Q: What does HSE06 with r2SCAN's spin-orbit shift give for PtSe2 on MoTeS?
A: The calculated bandgap of MoTeS is 1.49 eV and the calculated bandgap of PtSe$_2$ is 1.74 eV.

Q: What does HSE06 with r2SCAN's spin-orbit shift give for SnSb$_2$Te$_4$/tungsten disulfide bilayer?
A: The calculated bandgap of WS$_2$ is 2.04 eV and the calculated bandgap of SnSb$_2$Te$_4$ is 0.585 eV.

Task: estimate the HSE06 with r2SCAN's spin-orbit shift result for gallium(II) sulfide/indium monoselenide bilayer.
Answer: calculated bandgap of InSe 2.39 eV and calculated bandgap of GaS 3.30 eV

Q: What does HSE06 with r2SCAN's spin-orbit shift give for CdCl2 on BiClTe?
A: The calculated bandgap of BiClTe is 1.54 eV and the calculated bandgap of CdCl$_2$ is 5.39 eV.